Simulation summary

| crystal | symmetry | case | theory | remark | m_e* [m₀] |
|---|---|---|---|---|---|
| CsBrCl2 | R-3m | - | PBEsol+D3 | - | 0.87 |
| ordered Cs0.5Rb0.5BrCl2 | R-3m | (1,1) superlattice | MS2 | - | 1.22 |
| CsAuSe | Cmcm | - | hybrid DFT (HSE06) | - | 0.39 |
| delafossite CuAlO2 | R-3m | - | mBJ | - | 0.76 |
| Sr2CeZrN4 | P2/m | (1,1) superlattice | hybrid DFT (HSE06) | doubtful | 0.40 |
| ordered KAl0.5In0.5Sb | P2_1/m | (4,4) superlattice | hybrid DFT (HSE06) | - | 0.20 |
| AsTeS2 | P1 | - | DFT (PBEsol) | doubtful | 0.27 |
| ordered Si0.5Ge0.5S2 | P-3m1 | (1,1) superlattice | rVV10 | - | 0.43 |
| BaHOCl | P6_3mc | - | r2SCAN+D3(BJ) | - | 0.44 |
| KAlSb | C2/m | - | DFT (PBEsol) | - | 0.32 |
| Nb2CoIrSi2 | P-4m2 | 1 + 1 superlattice | DFT (PBEsol) | doubtful: two programs disagree under PBEsol | 0.19 |
| Bi2TaNbO8 | P2 | 1 + 1 superlattice | mTASK | doubtful | 1.55 |
| In2NbVO8 | Amm2 | (1,1) superlattice | DFT (PBEsol) | doubtful | 2.43 |
| Sr2FeCuO4 | C2/m | 2 + 2 superlattice | r2SCAN+rVV10 | not the ground state | 3.81 |
| LaYTa2O8 | P2 | (1,1) superlattice | r2SCAN-L | - | 1.76 |
| ordered Na0.5Li0.5ScS2 | P3m1 | (3,3) superlattice | DFT (r2SCAN) | doubtful: the result may have an error that comes from the set-up or the analysis | 1.00 |